First-principles data

We ran r2SCAN, against HSE06's band edges on interstitial H in Ag2Al2Se3S (C2) and found that its position of the defect's donor level below E$_{CBM}$ is 0.96 eV, its energy separation between the deepest defect level and the nearest band edge is 0.96 eV, its E$_{A}$ − E$_{V}$ is 1.54 eV and its formation energy of H_i⁺ at the VBM is 0.42 eV.
We ran r2SCAN+rVV10 on Cs$_{6}$Ga$_{13}$Ge$_{13}$As$_{8}$ (F$\bar{4}$3m, #216) and found that its magnetization M is 0.00 μB per atom.